Relaxed structures from a DFT study of these cases:
- a 2-atom Ni cluster on hydroxylated monoclinic HfO2(-111), with 2.3 terminal OH and 2.3 bridging OH per nm²
- a single Ni adatom on hydroxylated monoclinic HfO2(-111), with 2.3 terminal OH and 2.3 bridging OH per nm²
- a 3-atom Ni cluster on hydroxylated monoclinic HfO2(-111), with 2.3 terminal OH and 2.3 bridging OH per nm²
- a 4-atom Ni cluster on hydroxylated monoclinic HfO2(-111), with 2.3 terminal OH and 2.3 bridging OH per nm²
- a 5-atom Ni cluster on hydroxylated monoclinic HfO2(-111), with 2.3 terminal OH and 2.3 bridging OH per nm²
- a 6-atom Ni cluster on hydroxylated monoclinic HfO2(-111), with 2.3 terminal OH and 2.3 bridging OH per nm²

They can include metastable forms and reference structures, such as a clean host or a free molecule. Learned potentials proposed many of the starting structures, and made any amorphous part.

A slab (H12Hf36Ni3O78, net moment 2 μB), relaxed in r2SCAN+rVV10 with the first 45 atoms held:
129
Lattice="11.8704 0 0 -4.9449 11.0328 0 0 0 29.8" pbc="T T F"
H 5.752 0.768 2.002
H 0.146 4.445 2.002
H 6.412 8.123 2.002
O 6.536 0.736 2.554
O 0.931 4.414 2.554
O 7.197 8.091 2.554
H 7.313 2.318 2.788
H 1.708 5.995 2.788
H -3.897 9.673 2.788
O 7.826 3.063 3.194
O 2.221 6.74 3.194
O -3.384 10.418 3.194
O 10.59 0.437 3.717
O 4.985 4.115 3.717
O -0.62 7.792 3.717
O 4.18 0.523 3.891
O -1.425 4.201 3.891
O 4.84 7.878 3.891
O 1.743 1.993 4.308
Hf 9.5 2.306 4.263
O 8.008 5.67 4.308
Hf 3.895 5.984 4.263
O 2.403 9.348 4.308
Hf -1.71 9.662 4.263
Hf 6.26 0.164 4.484
O 8.253 0.694 4.527
Hf 3.756 2.563 4.467
Hf 0.655 3.842 4.484
O 2.648 4.372 4.527
Hf -1.849 6.241 4.467
Hf 6.92 7.519 4.484
O -2.957 8.05 4.527
Hf 4.416 9.918 4.467
Hf 0.508 0.409 4.787
Hf 6.773 4.087 4.787
Hf 1.168 7.764 4.787
O 5.818 2.115 5.187
O 0.212 5.793 5.187
O 6.478 9.47 5.187
O -0.556 2.245 5.378
O 5.71 5.923 5.378
O 0.105 9.6 5.378
O 8.502 3.201 5.728
O 2.897 6.879 5.728
O -2.708 10.556 5.728
O 3.696 2.78 6.436
O -1.899 6.45 6.431
O 4.364 10.142 6.434
O 6.616 0.154 6.798
O 1.013 3.812 6.793
O 7.278 7.513 6.777
O 0.202 0.304 6.938
O 6.474 3.979 6.947
O 0.869 7.655 6.944
Hf 5.471 1.987 7.31
Hf -0.097 5.649 7.295
Hf 6.148 9.335 7.292
Hf -0.271 2.282 7.545
Hf 6.002 5.964 7.542
Hf 0.396 9.634 7.547
O 4.222 0.402 7.591
O -1.378 4.092 7.609
O 4.876 7.774 7.579
O 9.617 1.685 7.682
Hf 8.515 3.505 7.744
O 4.043 5.351 7.72
O -1.58 9.039 7.683
Hf -2.698 10.854 7.748
Hf 2.908 7.157 7.758
Hf 8.358 0.12 7.985
Hf 2.772 3.785 8.028
Hf -2.843 7.482 7.971
O 8.051 5.485 8.339
O 1.746 1.797 8.366
O 2.441 9.151 8.352
O 7.236 1.961 8.527
O 1.644 5.61 8.486
O -3.98 9.314 8.5
O -1.053 6.676 8.843
O 4.505 2.914 8.865
O 5.196 10.357 8.856
O 6.041 6.349 9.546
O -0.311 2.524 9.6
O 0.404 9.898 9.589
O 8.842 3.539 9.911
O 3.213 7.228 9.934
O -2.388 10.874 9.891
O 8.017 0.01 10.106
O -3.159 7.369 10.076
O 2.456 3.626 10.158
Hf 1.443 1.682 10.494
Hf 7.749 5.411 10.473
Hf 2.153 9.018 10.489
Hf 7.598 1.991 10.738
O 6.485 3.835 10.714
O -0.015 5.069 10.754
Hf -1.102 6.894 10.801
O 6.274 8.808 10.77
Hf -3.609 9.308 10.799
Hf 5.146 10.6 10.815
O 5.612 1.388 10.877
Hf 4.538 3.222 10.905
Hf 1.976 5.599 10.906
O 0.231 0.124 11
Hf 5.035 7.216 11.025
O 0.899 7.455 10.992
Hf -1.259 3.49 11.065
Hf -0.6 10.77 11.077
O 4.18 5.32 11.348
O -1.537 8.922 11.422
O 9.59 1.577 11.463
O -2.343 5.356 11.569
O 3.929 9.06 11.582
O 3.132 1.4 11.704
O 0.439 2.752 12.118
O 6.708 6.405 12.081
O 1.086 9.974 12.133
H 0.978 3.497 12.502
H 7.228 7.139 12.5
O 1.961 5.059 12.739
O -3.882 8.719 12.729
H 1.567 10.536 12.748
O 7.324 2.345 12.833
Ni 3.76 4.508 13.083
Ni 3.684 2.204 13.245
H -3.089 8.681 13.269
H 8.072 2.178 13.414
Ni 5.695 3.009 13.547
H 4.269 3.367 14.323

A slab (H12Hf36Ni3O78, net moment 2 μB), relaxed in PBEsol with the first 45 atoms held:
129
Lattice="11.8704 0 0 -4.9449 11.0328 0 0 0 29.8" pbc="T T F"
H 5.752 0.768 2.002
H 0.146 4.445 2.002
H 6.412 8.123 2.002
O 6.536 0.736 2.554
O 0.931 4.414 2.554
O 7.197 8.091 2.554
H 7.313 2.318 2.788
H 1.708 5.995 2.788
H -3.897 9.673 2.788
O 7.826 3.063 3.194
O 2.221 6.74 3.194
O -3.384 10.418 3.194
O 10.59 0.437 3.717
O 4.985 4.115 3.717
O -0.62 7.792 3.717
O 4.18 0.523 3.891
O -1.425 4.201 3.891
O 4.84 7.878 3.891
O 1.743 1.993 4.308
Hf 9.5 2.306 4.263
O 8.008 5.67 4.308
Hf 3.895 5.984 4.263
O 2.403 9.348 4.308
Hf -1.71 9.662 4.263
Hf 6.26 0.164 4.484
O 8.253 0.694 4.527
Hf 3.756 2.563 4.467
Hf 0.655 3.842 4.484
O 2.648 4.372 4.527
Hf -1.849 6.241 4.467
Hf 6.92 7.519 4.484
O -2.957 8.05 4.527
Hf 4.416 9.918 4.467
Hf 0.508 0.409 4.787
Hf 6.773 4.087 4.787
Hf 1.168 7.764 4.787
O 5.818 2.115 5.187
O 0.212 5.793 5.187
O 6.478 9.47 5.187
O -0.556 2.245 5.378
O 5.71 5.923 5.378
O 0.105 9.6 5.378
O 8.502 3.201 5.728
O 2.897 6.879 5.728
O -2.708 10.556 5.728
O 3.709 2.775 6.437
O -1.894 6.477 6.429
O 4.348 10.138 6.429
O 6.619 0.159 6.798
O 1.011 3.841 6.791
O 7.28 7.51 6.795
O 0.215 0.312 6.938
O 0.86 7.666 6.939
O 6.479 3.968 6.952
Hf 5.501 1.973 7.287
Hf -0.111 5.661 7.288
Hf 6.13 9.337 7.295
Hf -0.269 2.291 7.539
O 4.226 0.413 7.606
O -1.396 4.098 7.562
Hf 5.995 5.965 7.568
O 4.886 7.757 7.552
Hf 0.403 9.646 7.562
O 9.626 1.687 7.715
O 4.026 5.356 7.678
Hf 2.902 7.194 7.744
O -1.579 9.047 7.715
Hf -2.699 10.863 7.749
Hf 8.51 3.49 7.751
Hf 8.373 0.097 8.026
Hf 2.76 3.821 7.985
Hf -2.857 7.485 7.975
O 1.773 1.815 8.348
O 8.047 5.481 8.347
O 2.407 9.167 8.373
O 1.632 5.653 8.508
O -3.978 9.326 8.521
O 7.229 1.934 8.562
O -1.105 6.643 8.842
O 5.176 10.311 8.82
O 4.543 2.949 8.862
O -0.263 2.652 9.554
O 5.98 6.185 9.598
O 0.404 9.942 9.619
O 3.3 7.246 9.815
O 8.819 3.547 9.92
O -2.373 10.889 9.915
O 2.438 3.721 10.079
O -3.21 7.374 10.092
O 3.123 10.995 10.169
Hf 1.502 1.766 10.473
Hf 7.733 5.367 10.474
Hf 2.161 8.985 10.568
Hf -3.65 9.332 10.74
O 0.275 0.179 10.797
Hf 7.62 1.973 10.814
Hf 4.504 3.218 10.807
O 0.026 5.148 10.798
Hf 2.032 5.693 10.832
Hf -1.142 6.921 10.789
O 0.846 7.484 10.829
O 6.168 8.751 10.756
Hf 5.239 10.681 10.849
O 5.657 1.398 10.988
Hf -1.212 3.566 11.038
O 6.517 3.779 10.969
Hf -0.6 10.825 11.06
Hf 4.967 7.092 11.151
O 9.7 1.68 11.438
O 4.088 5.188 11.403
O 3.271 1.681 11.549
O -1.653 8.949 11.459
O -2.337 5.38 11.551
O 0.455 2.773 12.068
O 6.724 6.354 12.128
O 3.249 7.865 12.123
O 1.003 9.952 12.166
H 0.989 3.552 12.465
H 7.199 7.067 12.607
O 1.709 4.995 12.717
Ni 4.017 9.364 12.726
H 1.623 10.464 12.729
O -4.113 9.241 12.83
O 7.715 1.847 12.911
Ni 9.236 0.57 13.077
H 2.5 5.002 13.281
Ni 6.043 10.119 13.258
H -3.357 9.262 13.443
H 6.937 1.869 13.489

A slab (H12Hf36Ni3O78, net moment 2 μB), relaxed in rev-vdW-DF2 with the first 45 atoms held:
129
Lattice="11.8704 0 0 -4.9449 11.0328 0 0 0 29.8" pbc="T T F"
H 5.752 0.768 2.002
H 0.146 4.445 2.002
H 6.412 8.123 2.002
O 6.536 0.736 2.554
O 0.931 4.414 2.554
O 7.197 8.091 2.554
H 7.313 2.318 2.788
H 1.708 5.995 2.788
H -3.897 9.673 2.788
O 7.826 3.063 3.194
O 2.221 6.74 3.194
O -3.384 10.418 3.194
O 10.59 0.437 3.717
O 4.985 4.115 3.717
O -0.62 7.792 3.717
O 4.18 0.523 3.891
O -1.425 4.201 3.891
O 4.84 7.878 3.891
O 1.743 1.993 4.308
Hf 9.5 2.306 4.263
O 8.008 5.67 4.308
Hf 3.895 5.984 4.263
O 2.403 9.348 4.308
Hf -1.71 9.662 4.263
Hf 6.26 0.164 4.484
O 8.253 0.694 4.527
Hf 3.756 2.563 4.467
Hf 0.655 3.842 4.484
O 2.648 4.372 4.527
Hf -1.849 6.241 4.467
Hf 6.92 7.519 4.484
O -2.957 8.05 4.527
Hf 4.416 9.918 4.467
Hf 0.508 0.409 4.787
Hf 6.773 4.087 4.787
Hf 1.168 7.764 4.787
O 5.818 2.115 5.187
O 0.212 5.793 5.187
O 6.478 9.47 5.187
O -0.556 2.245 5.378
O 5.71 5.923 5.378
O 0.105 9.6 5.378
O 8.502 3.201 5.728
O 2.897 6.879 5.728
O -2.708 10.556 5.728
O 3.714 2.779 6.448
O -1.902 6.479 6.443
O 4.351 10.15 6.452
O 6.636 0.157 6.824
O 1.017 3.832 6.794
O 7.279 7.516 6.81
O 0.203 0.302 6.963
O 6.476 3.966 6.972
O 0.861 7.659 6.955
Hf 5.509 1.969 7.311
Hf -0.117 5.662 7.304
Hf 6.124 9.348 7.34
O 4.219 0.413 7.593
Hf -0.266 2.288 7.571
O -1.399 4.097 7.573
Hf 6.004 5.965 7.574
O 4.872 7.75 7.582
Hf 0.398 9.649 7.569
O 4.034 5.338 7.718
O -1.578 9.042 7.72
O 9.633 1.676 7.751
Hf 8.511 3.489 7.767
Hf 2.903 7.162 7.766
Hf -2.704 10.855 7.765
Hf 2.757 3.789 8.007
Hf -2.856 7.484 8.013
Hf 8.395 0.085 8.084
O 1.778 1.805 8.367
O 8.049 5.486 8.366
O 2.406 9.143 8.397
O 1.62 5.623 8.528
O 7.235 1.934 8.602
O -3.978 9.316 8.557
O 4.542 2.913 8.91
O -1.076 6.663 8.885
O 5.146 10.236 8.918
O -0.236 2.687 9.584
O 6.013 6.263 9.618
O 0.385 9.978 9.636
O 8.838 3.581 9.941
O 3.236 7.175 9.91
O -2.351 10.895 9.945
O 2.448 3.691 10.122
O -3.187 7.378 10.15
O 3.088 10.99 10.253
Hf 1.477 1.726 10.513
Hf 7.765 5.377 10.515
Hf 2.132 9.012 10.532
O 0.216 0.161 10.75
Hf 7.636 1.991 10.848
O 0.014 5.126 10.824
Hf -3.619 9.359 10.818
Hf 4.501 3.216 10.867
O 6.499 3.807 10.921
Hf 2.004 5.626 10.85
Hf -1.119 6.919 10.854
O 6.277 8.731 10.947
O 0.888 7.471 10.985
Hf 5.178 10.571 11.043
O 5.672 1.419 11.116
Hf -1.228 3.543 11.104
Hf -0.597 10.835 11.137
Hf 5.007 7.101 11.152
O 9.737 1.645 11.339
O 4.078 5.223 11.5
O -1.588 8.939 11.504
O 3.258 1.666 11.62
O -2.335 5.382 11.64
O 3.756 8.703 11.78
O 0.449 2.725 12.139
O 6.696 6.265 12.202
O 1.049 9.958 12.213
H 0.973 3.465 12.574
O 1.711 5.059 12.797
H 7.184 6.851 12.807
H 1.64 10.508 12.764
O 7.881 2.189 12.915
O -3.85 9.668 12.903
Ni 9.471 0.926 13.214
Ni 4.317 9.653 13.3
H 2.503 5.041 13.358
H -3.085 9.519 13.484
Ni 6.328 10.523 13.521
H 7.193 2.402 13.563

A slab (H12Hf36Ni3O78, net moment 2 μB), relaxed in PBEsol with the first 45 atoms held:
129
Lattice="11.8704 0 0 -4.9449 11.0328 0 0 0 29.8" pbc="T T F"
H 5.752 0.768 2.002
H 0.146 4.445 2.002
H 6.412 8.123 2.002
O 6.536 0.736 2.554
O 0.931 4.414 2.554
O 7.197 8.091 2.554
H 7.313 2.318 2.788
H 1.708 5.995 2.788
H -3.897 9.673 2.788
O 7.826 3.063 3.194
O 2.221 6.74 3.194
O -3.384 10.418 3.194
O 10.59 0.437 3.717
O 4.985 4.115 3.717
O -0.62 7.792 3.717
O 4.18 0.523 3.891
O -1.425 4.201 3.891
O 4.84 7.878 3.891
O 1.743 1.993 4.308
Hf 9.5 2.306 4.263
O 8.008 5.67 4.308
Hf 3.895 5.984 4.263
O 2.403 9.348 4.308
Hf -1.71 9.662 4.263
Hf 6.26 0.164 4.484
O 8.253 0.694 4.527
Hf 3.756 2.563 4.467
Hf 0.655 3.842 4.484
O 2.648 4.372 4.527
Hf -1.849 6.241 4.467
Hf 6.92 7.519 4.484
O -2.957 8.05 4.527
Hf 4.416 9.918 4.467
Hf 0.508 0.409 4.787
Hf 6.773 4.087 4.787
Hf 1.168 7.764 4.787
O 5.818 2.115 5.187
O 0.212 5.793 5.187
O 6.478 9.47 5.187
O -0.556 2.245 5.378
O 5.71 5.923 5.378
O 0.105 9.6 5.378
O 8.502 3.201 5.728
O 2.897 6.879 5.728
O -2.708 10.556 5.728
O 3.693 2.781 6.437
O -1.89 6.456 6.441
O 4.369 10.145 6.423
O 6.607 0.167 6.775
O 1.021 3.847 6.812
O 7.283 7.504 6.796
O 0.205 0.302 6.933
O 6.471 3.987 6.946
O 0.866 7.641 6.948
Hf 5.477 1.982 7.293
Hf -0.106 5.651 7.293
Hf 6.155 9.332 7.282
Hf -0.266 2.292 7.539
Hf 0.397 9.64 7.531
O 4.215 0.402 7.584
O -1.387 4.095 7.576
Hf 5.991 5.971 7.583
O 4.876 7.775 7.552
O 9.635 1.7 7.704
O 4.015 5.363 7.709
Hf 2.913 7.188 7.742
O -1.576 9.018 7.706
Hf 8.501 3.51 7.758
Hf -2.7 10.838 7.754
Hf 8.36 0.141 7.959
Hf 2.774 3.788 8.034
Hf -2.851 7.464 7.999
O 2.426 9.182 8.308
O 1.741 1.779 8.356
O 8.024 5.481 8.369
O 7.228 1.966 8.502
O -3.978 9.302 8.507
O 1.64 5.631 8.583
O 5.201 10.352 8.821
O 4.516 2.945 8.857
O -1.058 6.597 8.883
O -0.258 2.647 9.58
O 5.995 6.305 9.597
O 0.395 9.915 9.559
O 8.808 3.544 9.922
O 3.248 7.292 9.856
O -2.387 10.873 9.913
O 8.036 0.021 10.039
O 2.405 3.615 10.129
O -3.165 7.357 10.092
Hf 1.457 1.681 10.484
Hf 7.691 5.391 10.516
Hf 2.16 9.08 10.465
O 5.59 1.367 10.798
Hf 7.593 1.944 10.788
Hf 2.058 5.708 10.757
Hf -1.097 6.895 10.83
O 6.244 8.793 10.797
Hf -3.63 9.29 10.793
Hf 5.153 10.617 10.774
O 0.235 0.112 10.939
Hf 4.506 3.16 10.871
O 0.909 7.497 10.907
O 6.512 3.765 11.005
Hf -1.256 3.5 11.064
O 0.105 5.126 11.094
O 4.172 5.191 11.115
Hf 4.953 7.229 11.146
Hf -0.574 10.751 11.063
O 9.664 1.618 11.404
O -1.535 8.901 11.441
O -2.339 5.349 11.542
O 3.927 9.146 11.553
O 3.202 1.478 11.687
O 0.354 2.607 12.123
O 6.676 6.431 12.112
O 1.124 10.047 12.093
O 3.172 6.774 12.503
H 7.211 7.203 12.501
H 1.653 10.852 12.459
O 7.34 1.217 12.688
H 0.952 3.152 12.707
O 7.977 8.673 12.721
Ni 3.375 4.83 12.856
H 2.752 7.438 13.075
H 8.16 1.154 13.204
Ni 3.129 2.586 13.174
H -3.068 8.607 13.228
Ni 2.437 3.971 14.676

A slab (H12Hf36Ni3O78, net moment 2 μB), relaxed in rev-vdW-DF2 with the first 45 atoms held:
129
Lattice="11.8704 0 0 -4.9449 11.0328 0 0 0 29.8" pbc="T T F"
H 5.752 0.768 2.002
H 0.146 4.445 2.002
H 6.412 8.123 2.002
O 6.536 0.736 2.554
O 0.931 4.414 2.554
O 7.197 8.091 2.554
H 7.313 2.318 2.788
H 1.708 5.995 2.788
H -3.897 9.673 2.788
O 7.826 3.063 3.194
O 2.221 6.74 3.194
O -3.384 10.418 3.194
O 10.59 0.437 3.717
O 4.985 4.115 3.717
O -0.62 7.792 3.717
O 4.18 0.523 3.891
O -1.425 4.201 3.891
O 4.84 7.878 3.891
O 1.743 1.993 4.308
Hf 9.5 2.306 4.263
O 8.008 5.67 4.308
Hf 3.895 5.984 4.263
O 2.403 9.348 4.308
Hf -1.71 9.662 4.263
Hf 6.26 0.164 4.484
O 8.253 0.694 4.527
Hf 3.756 2.563 4.467
Hf 0.655 3.842 4.484
O 2.648 4.372 4.527
Hf -1.849 6.241 4.467
Hf 6.92 7.519 4.484
O -2.957 8.05 4.527
Hf 4.416 9.918 4.467
Hf 0.508 0.409 4.787
Hf 6.773 4.087 4.787
Hf 1.168 7.764 4.787
O 5.818 2.115 5.187
O 0.212 5.793 5.187
O 6.478 9.47 5.187
O -0.556 2.245 5.378
O 5.71 5.923 5.378
O 0.105 9.6 5.378
O 8.502 3.201 5.728
O 2.897 6.879 5.728
O -2.708 10.556 5.728
O 4.363 10.141 6.438
O 3.687 2.776 6.452
O -1.895 6.453 6.457
O 6.611 0.162 6.79
O 1.025 3.844 6.825
O 7.286 7.5 6.812
O 0.202 0.297 6.952
O 6.467 3.984 6.964
O 0.863 7.637 6.968
Hf 5.479 1.985 7.313
Hf -0.107 5.653 7.316
Hf 6.156 9.334 7.304
O 4.215 0.4 7.615
Hf -0.267 2.288 7.564
O -1.388 4.092 7.605
Hf 5.99 5.966 7.612
O 4.875 7.772 7.582
Hf 0.396 9.636 7.558
O 9.633 1.692 7.715
O 4.012 5.354 7.722
O -1.577 9.008 7.719
Hf 8.499 3.502 7.777
Hf 2.912 7.179 7.762
Hf -2.702 10.829 7.772
Hf 8.356 0.131 7.991
Hf -2.855 7.452 8.033
Hf 2.77 3.775 8.063
O 2.429 9.175 8.342
O 1.745 1.773 8.386
O 8.027 5.475 8.402
O 7.223 1.96 8.535
O -3.982 9.295 8.543
O 1.633 5.622 8.621
O 4.521 2.94 8.898
O -1.058 6.586 8.932
O 5.204 10.348 8.863
O -0.264 2.633 9.621
O 5.992 6.291 9.643
O 0.386 9.892 9.602
O 3.253 7.284 9.899
O 8.81 3.535 9.961
O -2.384 10.862 9.951
O 8.029 0.014 10.09
O -3.173 7.344 10.148
O 2.401 3.603 10.179
Hf 1.458 1.668 10.53
Hf 2.162 9.069 10.513
Hf 7.692 5.377 10.564
O 5.587 1.346 10.839
Hf 2.058 5.692 10.818
O 6.242 8.771 10.838
Hf 5.153 10.608 10.83
Hf 7.589 1.933 10.859
Hf 4.502 3.147 10.922
Hf -1.099 6.882 10.893
Hf -3.634 9.277 10.867
O 0.234 0.102 10.995
O 0.908 7.485 10.963
Hf -1.26 3.483 11.126
O 6.506 3.755 11.061
Hf -0.585 10.737 11.119
O 0.106 5.106 11.152
O 4.162 5.178 11.182
Hf 4.944 7.216 11.211
O 9.663 1.604 11.471
O -1.538 8.886 11.51
O -2.347 5.332 11.622
O 3.923 9.142 11.625
O 3.197 1.468 11.752
O 0.359 2.587 12.192
O 6.665 6.396 12.192
O 1.115 10.018 12.171
O 3.171 6.779 12.583
H 7.191 7.136 12.616
H 1.63 10.795 12.562
O 7.326 1.279 12.786
H 0.943 3.128 12.782
O -3.907 8.738 12.821
Ni 3.36 4.817 12.962
H 2.754 7.446 13.158
H 8.122 1.246 13.339
Ni 3.168 2.545 13.295
H -3.105 8.705 13.367
Ni 2.476 3.936 14.827

A slab (H12Hf36Ni4O78, net moment 2 μB), relaxed in r2SCAN+rVV10 with the first 45 atoms held:
130
Lattice="11.8704 0 0 -4.9449 11.0328 0 0 0 29.8" pbc="T T F"
H 5.752 0.768 2.002
H 0.146 4.445 2.002
H 6.412 8.123 2.002
O 6.536 0.736 2.554
O 0.931 4.414 2.554
O 7.197 8.091 2.554
H 7.313 2.318 2.788
H 1.708 5.995 2.788
H -3.897 9.673 2.788
O 7.826 3.063 3.194
O 2.221 6.74 3.194
O -3.384 10.418 3.194
O 10.59 0.437 3.717
O 4.985 4.115 3.717
O -0.62 7.792 3.717
O 4.18 0.523 3.891
O -1.425 4.201 3.891
O 4.84 7.878 3.891
O 1.743 1.993 4.308
Hf 9.5 2.306 4.263
O 8.008 5.67 4.308
Hf 3.895 5.984 4.263
O 2.403 9.348 4.308
Hf -1.71 9.662 4.263
Hf 6.26 0.164 4.484
O 8.253 0.694 4.527
Hf 3.756 2.563 4.467
Hf 0.655 3.842 4.484
O 2.648 4.372 4.527
Hf -1.849 6.241 4.467
Hf 6.92 7.519 4.484
O -2.957 8.05 4.527
Hf 4.416 9.918 4.467
Hf 0.508 0.409 4.787
Hf 6.773 4.087 4.787
Hf 1.168 7.764 4.787
O 5.818 2.115 5.187
O 0.212 5.793 5.187
O 6.478 9.47 5.187
O -0.556 2.245 5.378
O 5.71 5.923 5.378
O 0.105 9.6 5.378
O 8.502 3.201 5.728
O 2.897 6.879 5.728
O -2.708 10.556 5.728
O 3.724 2.783 6.441
O -1.896 6.478 6.426
O 4.353 10.136 6.432
O 6.63 0.17 6.819
O 1.017 3.832 6.789
O 7.269 7.519 6.785
O 0.859 7.655 6.938
O 0.203 0.308 6.952
O 6.475 3.964 6.958
Hf 5.507 1.98 7.302
Hf -0.112 5.663 7.29
Hf 6.133 9.345 7.304
O -1.393 4.102 7.535
Hf 5.995 5.964 7.54
Hf 0.388 9.648 7.541
O 4.225 0.419 7.571
Hf -0.278 2.296 7.577
O 4.877 7.748 7.576
O 9.621 1.681 7.723
Hf 8.527 3.509 7.741
O 4.027 5.336 7.702
O -1.579 9.05 7.702
Hf -2.698 10.869 7.748
Hf 2.908 7.159 7.75
Hf 8.389 0.088 8.042
Hf 2.753 3.784 7.991
Hf -2.854 7.488 7.968
O 1.772 1.812 8.346
O 8.035 5.508 8.316
O 2.392 9.131 8.352
O 1.621 5.624 8.506
O -3.971 9.324 8.507
O 7.251 1.952 8.602
O -1.083 6.659 8.847
O 4.546 2.903 8.901
O 5.141 10.232 8.858
O -0.231 2.716 9.57
O 6.007 6.244 9.576
O 0.391 10.002 9.592
O 8.851 3.636 9.859
O 3.213 7.178 9.898
O -2.354 10.908 9.903
O 2.452 3.692 10.093
O -3.184 7.395 10.084
O 3.048 10.96 10.15
Hf 1.443 1.742 10.474
Hf 7.767 5.399 10.459
Hf 2.117 9.026 10.475
O 0.229 0.136 10.696
Hf -3.614 9.365 10.743
Hf 7.679 2.007 10.755
Hf 4.521 3.227 10.847
O -0.032 5.117 10.819
Hf 1.965 5.608 10.811
Hf -1.121 6.939 10.802
O 6.527 3.809 10.889
O 0.885 7.469 10.933
O 6.285 8.704 10.85
Hf 5.172 10.524 10.914
O 9.767 1.533 11.013
O 5.725 1.435 11.141
Hf -1.319 3.544 11.133
Hf 5 7.099 11.068
Hf -0.594 10.854 11.084
O 4.077 5.23 11.441
O 3.271 1.671 11.539
O -1.601 8.97 11.457
O -2.357 5.463 11.58
O 3.806 8.796 11.672
O 0.4 2.701 12.107
O 6.685 6.297 12.143
O 1.042 9.956 12.15
O 8.758 3.003 12.512
H 0.917 3.417 12.547
H 1.619 10.568 12.636
H 7.169 6.952 12.66
O 1.732 5.063 12.752
O -3.925 9.646 12.821
Ni 9.383 1.123 12.927
H 8.348 3.627 13.12
Ni 4.146 9.81 13.214
H 2.537 5.035 13.276
H -3.201 9.483 13.431
Ni 6.295 10.454 13.463
Ni 9.635 0.131 14.903

A slab (H12Hf36Ni4O78, net moment 4 μB), relaxed in r2SCAN+rVV10 with the first 45 atoms held:
130
Lattice="11.8704 0 0 -4.9449 11.0328 0 0 0 29.8" pbc="T T F"
H 5.752 0.768 2.002
H 0.146 4.445 2.002
H 6.412 8.123 2.002
O 6.536 0.736 2.554
O 0.931 4.414 2.554
O 7.197 8.091 2.554
H 7.313 2.318 2.788
H 1.708 5.995 2.788
H -3.897 9.673 2.788
O 7.826 3.063 3.194
O 2.221 6.74 3.194
O -3.384 10.418 3.194
O 10.59 0.437 3.717
O 4.985 4.115 3.717
O -0.62 7.792 3.717
O 4.18 0.523 3.891
O -1.425 4.201 3.891
O 4.84 7.878 3.891
O 1.743 1.993 4.308
Hf 9.5 2.306 4.263
O 8.008 5.67 4.308
Hf 3.895 5.984 4.263
O 2.403 9.348 4.308
Hf -1.71 9.662 4.263
Hf 6.26 0.164 4.484
O 8.253 0.694 4.527
Hf 3.756 2.563 4.467
Hf 0.655 3.842 4.484
O 2.648 4.372 4.527
Hf -1.849 6.241 4.467
Hf 6.92 7.519 4.484
O -2.957 8.05 4.527
Hf 4.416 9.918 4.467
Hf 0.508 0.409 4.787
Hf 6.773 4.087 4.787
Hf 1.168 7.764 4.787
O 5.818 2.115 5.187
O 0.212 5.793 5.187
O 6.478 9.47 5.187
O -0.556 2.245 5.378
O 5.71 5.923 5.378
O 0.105 9.6 5.378
O 8.502 3.201 5.728
O 2.897 6.879 5.728
O -2.708 10.556 5.728
O 3.696 2.782 6.427
O -1.895 6.467 6.437
O 4.379 10.156 6.431
O 6.614 0.153 6.804
O 1.019 3.842 6.792
O 7.29 7.514 6.785
O 0.201 0.295 6.947
O 6.47 3.984 6.943
O 0.864 7.655 6.953
Hf 5.475 1.987 7.311
Hf -0.104 5.658 7.29
Hf 6.158 9.333 7.288
Hf -0.269 2.293 7.533
Hf 5.999 5.97 7.538
O 4.873 7.772 7.527
O 4.215 0.4 7.588
O -1.387 4.092 7.557
Hf 0.391 9.644 7.592
O 9.642 1.675 7.716
Hf 8.515 3.499 7.742
O 4.034 5.37 7.728
Hf 2.908 7.186 7.744
O -1.585 9.024 7.705
Hf -2.69 10.841 7.753
Hf 8.358 0.115 7.983
Hf 2.779 3.796 8.007
Hf -2.85 7.47 7.998
O 1.753 1.8 8.332
O 8.041 5.479 8.336
O 2.45 9.165 8.328
O 7.245 1.963 8.508
O 1.623 5.644 8.54
O -3.982 9.303 8.536
O 4.497 2.93 8.839
O -1.074 6.611 8.873
O 5.182 10.257 8.874
O 6.066 6.44 9.54
O -0.269 2.654 9.571
O 0.415 9.903 9.618
O 8.866 3.537 9.902
O 3.23 7.24 9.899
O -2.37 10.882 9.912
O 8.042 0.022 10.091
O 2.429 3.702 10.109
O -3.194 7.35 10.115
Hf 1.457 1.693 10.429
Hf 7.765 5.396 10.464
Hf 2.14 9.049 10.476
Hf 7.596 1.99 10.747
O 6.495 3.836 10.661
O 0.209 0.148 10.81
O 5.643 1.403 10.842
Hf 2.016 5.648 10.793
Hf -1.101 6.881 10.824
Hf -3.544 9.34 10.798
Hf 5.153 10.59 10.816
Hf 4.524 3.234 10.892
O 0.049 5.068 10.99
Hf 5.037 7.221 11.033
O 0.925 7.443 10.979
Hf -1.261 3.474 11.078
O 6.36 8.806 11.077
Hf -0.607 10.863 11.192
O -1.531 8.837 11.336
O 9.637 1.559 11.442
O 4.084 5.361 11.378
O 3.211 1.661 11.467
O -2.343 5.325 11.567
O 3.937 9.036 11.555
O 0.416 2.603 12.125
O 6.605 6.229 12.114
O 1.191 10.031 12.077
H 1.015 3.194 12.606
H 6.271 5.494 12.662
O 7.418 2.461 12.803
O 2.099 5.312 12.878
O -3.447 9.752 12.864
H 1.201 9.8 13.008
Ni 3.796 4.26 13.119
H -4.231 10.162 13.243
Ni 3.717 1.797 13.361
H 8.045 2.035 13.396
Ni 5.641 2.948 13.46
H 1.346 5.332 13.471
Ni -1.831 10.591 13.498
